Simulation summary

formula & symmetry & case & method & remark & result \\
\hline
IrCuO4 & I41md & (110) surface, 6.6 Å film & DFT (PBEsol) & - & density of states within about 0.2 eV of the Fermi energy 0.671 states/eV per atom \\
tantalum disulfide (TaS$_{2}$) & #166 & O$_{S}$, 5.56% O doping & r2SCAN+D3(BJ) & doubtful: the cells may differ in a second way, such as a distortion that only some of them made, so their differences needn't come from the stated change & cell parameter a 3.344 Å; lattice constant c 18.26 Å; per-atom volume change ΔV/V$_{0}$ -0.465 % \\
lanthanum copper oxide (LaCuO$_{3}$) & #57 & (010) face, t$_{film}$ = 12.6 Å & WC & - & E$_{vac}$ − E$_{VBM}$ 4.6 eV \\
intermetallic ZrIn$_{2}$Ga & #123 & Nb$_{Zr}$, 1 out of 8 & r2SCAN+D3(BJ)-ATM & - & density of states within about 0.4 eV of the Fermi energy 0.407 states/eV per atom \\
intermetallic Ca$_{3}$Mg$_{2}$In$_{3}$ & #71 & (010) face, t$_{film}$ = 12.3 Å & hybrid DFT (HSE06) & - & WF 3.3 eV \\
Hf2TiTe9 & P-1 & - & HSE12s & doubtful: it includes the strain energy of another functional's geometry & mixing energy relative to HfTe$_{3}$ and TiTe$_{3}$ in the P21/m structure 5.878 meV atom⁻¹ \\
tantalum palladium sulfide (Ta$_{2}$PdS$_{6}$) & #12 & Cl$_{S}$ (site 2 of 3), 1 out of 18 & r2SCAN+D3(BJ) & - & energy of substitution 0.0 eV \\
intermetallic MgScPt & #62 & (001) face, t$_{film}$ = 4.1 Å & r2SCAN+SOC & - & calculated bandgap 0.0 eV \\
intermetallic La$_{5}$Ni$_{2}$Al & #69 & - & mTASK & - & density of states within about 0.4 eV of the Fermi energy 0.810 states/eV per atom \\
hafnium niobium telluride (Hf$_{2}$NbTe$_{6}$) & #12 & - & BEEF-vdW & - & atomic volume 31 Å³ per atom \\
cesium thallium copper chloride (CsTlCu$_{2}$Cl$_{4}$) & #23 & (100) face, t$_{film}$ = 18.4 Å & DFT (LDA) & doubtful: it includes the strain energy of another functional's geometry & surface formation energy 0.2 J m⁻² \\
In$_{5}$Ga$_{3}$TeSe$_{7}$ & #156 & neutral V$_{Se}$ (site 7 of 7), 48-atom host supercell & HSE06+D3(BJ) & - & calculated largest energy gap near the Fermi level 0.604 eV; calculated highest occupied to lowest unoccupied eigenvalue gap 0.604 eV \\
intermetallic BaSrPt$_{2}$In$_{4}$ & #2 & - & DFT (PBEsol) & - & enthalpy of formation -0.7 eV per atom \\
intermetallic Au$_{3}$InGaSn & #11 & neutral Sn$_{Ga}$, relative to the pure elements, supercell of 24 atoms & PET-OMAD-S (machine-learned potential) & - & E$_{f}$ 0.2 eV \\
Zn$_{2}$Cd$_{3}$HgS$_{4}$Se$_{2}$ & #1 & - & PET-OMat-S (machine-learned potential) & - & modulus of rigidity (Hill average) 20.16 GPa; Hill-averaged Young's modulus 53.67 GPa; highest Gamma-point phonon wavenumber of the calculated cell 284.9 1/cm; mixing energy relative to Cd$_{3}$Hg$_{3}$S$_{4}$Se$_{2}$ and Zn$_{3}$Cd$_{3}$S$_{4}$Se$_{2}$ in the P1 structure -3.505 meV atom⁻¹; VRH Poisson's ratio 0.331; polycrystalline P-wave velocity 3.910 km/s \\
In$_{3}$N$_{2}$As & #156 & S$_{N}$ (site 1 of 2), 1 out of 8 & DFT (r2SCAN) & - & cell parameter a 3.835 Å; lattice constant c 9.568 Å; average distance from the impurity site to the 4 nearest atoms 2.599 Å; per-atom volume change ΔV/V$_{0}$ 5.365 % \\
aluminum phosphide (AlP) & #136 & (001) face, t$_{film}$ = 11.7 Å & HISS & - & E$_{vac}$ − E$_{VBM}$ 6.4 eV \\
CdSnZnO3 & P21/m & - & r2SCAN+D3(BJ) & - & CBM effective mass 0.40 m_e \\
hafnium iridium boride (Hf$_{3}$Ir$_{5}$B$_{2}$) & #127 & Co$_{Ir}$ (4-fold site), 1 out of 20 & MACE-MPA-0 (machine-learned potential) & - & energy of substitution -0.1 eV \\
NaBeP & P4/nmm & (100) surface, 9.4 Å film & N12-SX & - & electron affinity 2.0 eV \\
intermetallic W$_{4}$Ru$_{3}$Ni & #69 & - & DFT (PBEsol) & - & atomic volume 14 Å³ per atom \\
YAlSi & P31m & neutral Y vacancy, 54-atom cell & v2-sregTM & - & density of states within about 0.4 eV of the Fermi energy 0.424 states/eV per atom \\
intermetallic Rh$_{2}$Co & - & (0001)-oriented slab, ~13 Å thick ({111} of the parent cubic lattice), outermost Rh replaced by Ir & HSE12s & - & calculated bandgap 0.0 eV \\
Cu$_{2}$HgSiS$_{4}$ & #121 & - & DFT (PBEsol) & without LO-TO splitting & maximum zone-center phonon frequency (no LO-TO splitting) 499 1/cm \\
RbAlPH & #186 & (11$\bar{2}$0) face, t$_{film}$ = 5.9 Å & WC & - & electron affinity 2.1 eV \\
intermetallic Ba$_{2}$In$_{3}$Bi$_{2}$ & - & (100)-oriented slab, ~12 Å thick, indexed on the ordered crystal's axes, outermost Bi replaced by As & hybrid DFT (HSE06) & doubtful: this k-mesh is coarse for a metal & WF 3.2 eV \\
silver lead manganese chloride (Ag$_{2}$PbMnCl$_{6}$) & #148 & - & HISS & - & incompressibility 34 GPa \\
hexagonal gadolinium oxide & - & (0001) face, t$_{film}$ = 11.7 Å & MACE-MPA-0 (machine-learned potential) & - & surface formation energy 0.8 J m⁻² \\
ZrTaIr6 & P4/mmm & neutral Ir-on-Zr antisite, 32-atom cell & DFT (r2SCAN) & - & mean outward relaxation of the nearest neighbours around the defect -0.056 Å; largest host-atom relaxation distance 0.072 Å \\
1T-platinum disulfide & #164 & Hf$_{Pt}$, 1 out of 9 & r2SCAN+rVV10 & - & energy of substitution -3.4 eV \\
intermetallic Nb$_{2}$Co$_{3}$Sn & #194 & (10$\bar{1}$0) face, t$_{film}$ = 8.6 Å & DFT (PBEsol) & - & WF 4.3 eV \\
potassium scandium sulfide (KScS$_{2}$) & #166 & Cl$_{S}$, 1 out of 14 & MACE-MPA-0 (machine-learned potential) & - & energy of substitution -0.6 eV \\